When Li4MgGe2S7 [Cc, No. 9] is calculated with r2SCAN, the valence-band separation E_v1 − E_v2 is 0.05 eV.

We ran r2SCAN+rVV10 on Rb3Y3HfS8 [R-3m] and found that its valence-band separation E_v1 − E_v2 is 0.00 eV.

When CsHIBr [Pm] is calculated with r2SCAN+rVV10, the valence-band separation E_v1 − E_v2 is 0.01 eV.

When AsPS4 [P-1, No. 2] is calculated with r2SCAN+rVV10, the valence-band separation E_v1 − E_v2 is 0.00 eV.

We ran r2SCAN+rVV10 on CaCl2 [P42/mnm] and found that its valence-band separation E_v1 − E_v2 is 0.23 eV.

We ran r2SCAN+rVV10 on CaSc2Te4 [P2/m] and found that its valence-band separation E_v1 − E_v2 is 0.00 eV.

We ran r2SCAN+rVV10 on KIrCl4 [C2/c, No. 15] and found that its valence-band separation E_v1 − E_v2 is 0.00 eV.

When Ba3Pa2O5N2 [I4/mmm, No. 139] is calculated with r2SCAN, the valence-band separation E_v1 − E_v2 is 0.27 eV.

We ran r2SCAN+rVV10 on ZrHSeCl [R3m, No. 160] and found that its valence-band separation E_v1 − E_v2 is 0.71 eV.

We ran r2SCAN+rVV10 on rock-salt BaS [Fm-3m] and found that its valence-band separation E_v1 − E_v2 is 0.00 eV.

We ran r2SCAN on TbEr(PO4)2 [I-4m2] and found that its valence-band separation E_v1 − E_v2 is 0.05 eV.

When C15H26O3S [P1] is calculated with r2SCAN+rVV10, the valence-band separation E_v1 − E_v2 is 0.45 eV.

We ran r2SCAN on Sr4GeN4 [P21/c, No. 14] and found that its valence-band separation E_v1 − E_v2 is 0.00 eV.

We ran r2SCAN on Dy2HfS5 [Pnma, No. 62] and found that its valence-band separation E_v1 − E_v2 is 0.12 eV.

When CdAlSbTe [R3m] is calculated with r2SCAN+rVV10, the valence-band separation E_v1 − E_v2 is 0.00 eV.

When RhSbO4 [P21/c, No. 14] is calculated with r2SCAN, the valence-band separation E_v1 − E_v2 is 0.58 eV.

When AgHg2PaBr6 [P-3m1, No. 164] is calculated with r2SCAN+rVV10, the valence-band separation E_v1 − E_v2 is 0.00 eV.

When KCu3Te2 [C2/m, No. 12] is calculated with r2SCAN, the valence-band separation E_v1 − E_v2 is 0.08 eV.

When RhTe6Cl3 [R-3c, No. 167] is calculated with r2SCAN+rVV10, the valence-band separation E_v1 − E_v2 is 0.00 eV.

When C20H24F6N6O2Si [P-1, No. 2] is calculated with r2SCAN+rVV10, the valence-band separation E_v1 − E_v2 is 0.06 eV.

When Mg2InNbO6 [R3, No. 146] is calculated with r2SCAN, the valence-band separation E_v1 − E_v2 is 0.00 eV.

When Hg3ZrSe2Cl6 [P-3m1, No. 164] is calculated with r2SCAN+rVV10, the valence-band separation E_v1 − E_v2 is 0.00 eV.

We ran r2SCAN on MgB2O(OH)6 [P42/n, No. 86] and found that its valence-band separation E_v1 − E_v2 is 0.00 eV.

We ran r2SCAN on LiPSe2 [Cc, No. 9] and found that its valence-band separation E_v1 − E_v2 is 0.21 eV.

We ran r2SCAN+U on Zn2Ni3O8 [P63mc, No. 186] and found that its valence-band separation E_v1 − E_v2 is 0.00 eV.

We ran r2SCAN on Sr2(PO4)Cl [Pbcm, No. 57] and found that its valence-band separation E_v1 − E_v2 is 0.00 eV.

When ordered LiIn0.5Ga0.5O2 [P2/m, No. 10] is calculated with r2SCAN, the valence-band separation E_v1 − E_v2 is 0.04 eV.

We ran r2SCAN+rVV10 on Fr2AuOH [P21/m, No. 11] and found that its valence-band separation E_v1 − E_v2 is 0.00 eV.

When Ag2SnTe3 [Cmc21, No. 36] is calculated with r2SCAN+rVV10, the valence-band separation E_v1 − E_v2 is 0.03 eV.

When SrSbS2I [P21/m, No. 11] is calculated with r2SCAN+rVV10, the valence-band separation E_v1 − E_v2 is 0.22 eV.

We ran r2SCAN+rVV10 on C6H5ClN6 [Pc] and found that its valence-band separation E_v1 − E_v2 is 0.00 eV.

We ran r2SCAN+rVV10 on C14H14B2N2NiO8S4 [P-1, No. 2] and found that its valence-band separation E_v1 − E_v2 is 0.50 eV.